We ran r2SCAN+D3(BJ) on nitrogen at the oxygen position (NO) (site 1 of 6) in gallium aluminum oxide (GaAl3O6) (Cm) (1 in every 18 substituted) and found that its net spin magnetisation per cell is 1 μ_B and its largest local magnetic moment (spin contribution) is 0.610 μ_B.

When a neutral germanium monovacancy (VGe) (site 4 of 5) in Ge5Si7 (P3m1) (36-site supercell) is calculated with DFT-PBE (remark: doubtful), the net spin magnetisation per cell is 0.230 μ_B and the largest local magnetic moment (spin contribution) is 0.044 μ_B.

When scandium at the tungsten position (ScW) (site 1 of 4) in SeTeW (P3m1) (1 in every 12 substituted) is calculated with PBE+D3(BJ) (remark: doubtful), the net spin magnetisation per cell is 0.256 μ_B and the largest local magnetic moment (spin contribution) is 0.068 μ_B.

When nitrogen at the oxygen position (NO) in ice VIII (H2O) (6.25% N-doped) is calculated with PBE+D3(BJ), the net spin magnetisation per cell is 1 μ_B and the largest local magnetic moment (spin contribution) is 0.348 μ_B.

When carbon at the nitrogen position (CN) (site 2 of 4) in Ge3N4O2Si (P1) (1 in every 12 substituted) is calculated with DFT (LDA), the net spin magnetisation per cell is 1 μ_B and the largest local magnetic moment (spin contribution) is 0.616 μ_B.

We ran DFT-PBEsol on magnesium at the aluminum position (MgAl) in lutetium gallium aluminum oxide (LuGa2AlO6) (R3) (1 in every 4 substituted) and found that its net spin magnetisation per cell is 1 μ_B and its largest local magnetic moment (spin contribution) is 0.071 μ_B.

We ran WC on C substituting for N in AlN (Fm-3m) (12.5% C) (remark: doubtful) and found that its net spin magnetisation per cell is 0.157 μ_B and its largest local magnetic moment (spin contribution) is 0.058 μ_B.

When Cl substituting for Se (site 2 of 2) in Cd3S2Se (P3m1) (25% Cl) is calculated with revPBE+D3(BJ) (remark: doubtful), the net spin magnetisation per cell is 0.166 μ_B and the largest local magnetic moment (spin contribution) is 0.026 μ_B.

We ran PBE+D3(BJ) on a neutral tin monovacancy (VSn) (8-fold site) in GeO8SiSn2 (I-4) (24-site supercell) and found that its net spin magnetisation per cell is 4 μ_B and its largest local magnetic moment (spin contribution) is 0.426 μ_B.

When sulfur at the nitrogen position (SN) (site 5 of 6) in gallium aluminum nitride (GaAl2N3) (P3m1) (1 in every 24 substituted) is calculated with WC (remark: doubtful), the net spin magnetisation per cell is 0.000 μ_B and the largest local magnetic moment (spin contribution) is 0.000 μ_B.

We ran AM05 on a neutral bromine monovacancy (VBr) in AsBrCsLu (P-6m2) (32-site supercell) (remark: doubtful) and found that its net spin magnetisation per cell is 0.778 μ_B and its largest local magnetic moment (spin contribution) is 0.033 μ_B.

When arsenic at the selenium position (AsSe) in HfS5SeZr2 (P3m1) (1 in every 4 substituted) is calculated with DFT-HSE06 (remark: doubtful), the net spin magnetisation per cell is 0.000 μ_B and the largest local magnetic moment (spin contribution) is 0.000 μ_B.

We ran B3LYP on silicon at the aluminum position (SiAl) in scandium aluminum nitride (ScAlN2) (P3m1) (16.7% Si-doped) (remark: doubtful) and found that its net spin magnetisation per cell is 0.111 μ_B and its largest local magnetic moment (spin contribution) is 0.026 μ_B.

We ran DFT-r2SCAN on a neutral germanium monovacancy (VGe) (site 3 of 3) in Ge3N8Si2Sn (Pm) (28-site supercell) and found that its net spin magnetisation per cell is 4 μ_B.

We ran PBE+D3(BJ) on arsenic at the selenium position (AsSe) (site 4 of 5) in Hf3SSe5 (P3m1) (20% As-doped) (remark: doubtful) and found that its net spin magnetisation per cell is 0.109 μ_B and its largest local magnetic moment (spin contribution) is 0.043 μ_B.

We ran PBE+D4 on nitrogen at the oxygen position (NO) (3-fold site) in indium aluminum oxide (InAlO3) (Imma) (16.7% N-doped) and found that its net spin magnetisation per cell is 1 μ_B and its largest local magnetic moment (spin contribution) is 0.541 μ_B.

When fluorine at the oxygen position (FO) in sinoite (N2OSi2) (1 in every 6 substituted) is calculated with DFT-PBE, the net spin magnetisation per cell is 1 μ_B and the largest local magnetic moment (spin contribution) is 0.221 μ_B.

We ran PW91 on a neutral titanium monovacancy (VTi) in rutile O2Ti (24-site supercell) and found that its net spin magnetisation per cell is 4 μ_B and its largest local magnetic moment (spin contribution) is 0.903 μ_B.

We ran DFT-PBE on a neutral sulfur-on-gold antisite defect (SAu) (site 1 of 2) in gold tin sulfide (Au2SnS3) (Cc) (36-site supercell) and found that its net spin magnetisation per cell is 1 μ_B and its largest local magnetic moment (spin contribution) is 0.107 μ_B.

When bromine at the sulfur position (BrS) (site 2 of 2) in potassium sulfide (KS) (P-62m) (16.7% Br-doped) is calculated with DFT (LDA) (remark: doubtful), the net spin magnetisation per cell is 0.500 μ_B and the largest local magnetic moment (spin contribution) is 0.232 μ_B.

When copper at the nickel position (CuNi) in half-Heusler NiSnZr (F-43m) (25% Cu-doped) is calculated with RPBE (remark: doubtful), the net spin magnetisation per cell is 0.000 μ_B and the largest local magnetic moment (spin contribution) is 0.000 μ_B.

When a neutral silicon monovacancy (VSi) (site 2 of 6) in GeSi (P3m1) (48-site supercell) is calculated with DFT-PBE (remark: doubtful: the moment doesn't fit the electron count, so bands are partly filled on this k-mesh), the net spin magnetisation per cell is 0.513 μ_B and the largest local magnetic moment (spin contribution) is 0.066 μ_B.

When nitrogen at the oxygen position (NO) (next to 2 Ge and 1 Si) in GeO4Si (Cmmm) (12.5% N-doped, -1% (001) epitaxial strain ({001} in tetragonal indexing)) is calculated with DFT-r2SCAN, the net spin magnetisation per cell is 1 μ_B and the largest local magnetic moment (spin contribution) is 0.609 μ_B.

When a neutral phosphorus monovacancy (VP) (site 2 of 5) in AsGa6P5 (P3m1) (36-site supercell) is calculated with DFT-PBE (remark: doubtful), the net spin magnetisation per cell is 0.250 μ_B and the largest local magnetic moment (spin contribution) is 0.029 μ_B.

We ran DFT-PBE on a neutral fluorine monovacancy (VF) (site 3 of 4) in lutetium scandium fluoride (LuSc2F9) (Cmmm) (24-site supercell) and found that its net spin magnetisation per cell is 1 μ_B and its largest local magnetic moment (spin contribution) is 0.183 μ_B.

We ran PBE+D4 on silicon at the boron position (SiB) in AlBN2 (Pmc21) (1 in every 16 substituted) and found that its net spin magnetisation per cell is 0.999 μ_B and its largest local magnetic moment (spin contribution) is 0.076 μ_B.

We ran PBE+D3(BJ) on Ge substituting for As in AlAs (I-4m2) (under -1% of biaxial strain in the (001) plane, 1 in 27) (remark: doubtful) and found that its net spin magnetisation per cell is 0.004 μ_B and its largest local magnetic moment (spin contribution) is 0.001 μ_B.

We ran DFT-r2SCAN on silicon at the gallium position (SiGa) (next to 3 As and 1 P) in AlAsGaP (P3m1) (1 in every 8 substituted) (remark: doubtful) and found that its net spin magnetisation per cell is 0.318 μ_B and its largest local magnetic moment (spin contribution) is 0.029 μ_B.

We ran DFT (LDA) on gallium at the zinc position (GaZn) in cesium zinc bromide (Cs3ZnBr5) (I4/mcm) (1 in every 4 substituted) and found that its net spin magnetisation per cell is 1 μ_B and its largest local magnetic moment (spin contribution) is 0.311 μ_B.

We ran PBE+rVV10L on gallium at the tin position (GaSn) in Mg2O6SiSn (R3) (1 in every 4 substituted) and found that its net spin magnetisation per cell is 0.998 μ_B and its largest local magnetic moment (spin contribution) is 0.095 μ_B.

When cadmium at the gallium position (CdGa) in indium gallium aluminum nitride (In2GaAlN4) (I-4) (1 in every 4 substituted) is calculated with DFT-PBE (remark: doubtful), the net spin magnetisation per cell is 0.333 μ_B and the largest local magnetic moment (spin contribution) is 0.059 μ_B.

When a neutral silver-on-rhenium antisite defect (AgRe) in rhenium silver chloride (ReAg2Cl6) (R-3) (36-site supercell) is calculated with rVV10 (remark: not the ground state), the net spin magnetisation per cell is 6 μ_B and the largest local magnetic moment (spin contribution) is 1.290 μ_B.